Computed values

When Ca₃Rh(CN)₃ [P6₃/m] is calculated with r2SCAN, the valence-band hole effective mass within the ab plane is 2.8 m0 and the m_h* along c is 4.2 m0.
We ran r2SCAN+rVV10 on C₂₄H₁₈N₄ [P1̄] and found that its hole mass 20° off the bc-plane normal is 8.7 m0 and its m_h* at 7° from [11̄1̄] is 12 m0.
When Ba4Mn3PuO12 [C2/m] is calculated with r2SCAN+U, the hole effective mass along [010] is 2.7 m0 and the m* of holes at 8° from the a-axis is 27 m0.
When Li2ThCl8 [C2/m] is calculated with r2SCAN+rVV10, the hole effective mass at 21 degrees from the direction perpendicular to the ab plane is 1.4 m0, the hole effective mass along [010] is 4.5 m0 and the m_h* at 4° from [101̄] is 12 m0.
When Pd2OF2 [P1] is calculated with r2SCAN, the m* of holes at 11° from the a-axis is 2.4 m0, the hole effective mass at 14 degrees from the direction perpendicular to the ab plane is 2.9 m0 and the effective mass of holes at 8° to the ac-plane normal is 29 m0.
We ran r2SCAN+U+rVV10 on FeOCl [Pmmn] and found that its m_h* (∥ a) is 0.47 m0, its m_h* along c is 4.7 m0 and its hole effective mass along [010] is 14 m0.
When CsMgNiCl₆ [C2] is calculated with r2SCAN+U+rVV10, the m* of holes at 9° from the a-axis is 7.0 m0 and the hole effective mass at 9 degrees from the direction perpendicular to the ab plane is 29 m0.
We ran r2SCAN+rVV10 on VS₂Br₂ [C2/m] and found that its hole effective mass along [010] is 3.1 m0, its hole mass 9° off the bc-plane normal is 4.4 m0 and its hole effective mass at 9° from the c axis is 18 m0.
We ran r2SCAN on CsBiPdF₆ [Cm] and found that its m_h* along c is 2.0 m0, its hole effective mass along [010] is 4.7 m0 and its hole effective mass along a* is 8.0 m0.
When K₆U₅O₁₅(AsO₄)₂ [P2₁/c] is calculated with r2SCAN, the hole effective mass along a* is 3.3 m0 and the m_h* along c is 4.5 m0.
When Cd₂(SeO₄)(OH)₂ [C2/c] is calculated with r2SCAN, the hole effective mass along [010] is 1.4 m0, the hole mass 2° off the bc-plane normal is 2.2 m0 and the hole effective mass at 2° from the c axis is 2.9 m0.
When MoSbO5 [P21/c] is calculated with r2SCAN+U, the m* of holes at 19° from the a-axis is 9.8 m0, the hole effective mass along [010] is 17 m0 and the hole effective mass at 19 degrees from the direction perpendicular to the ab plane is 18 m0.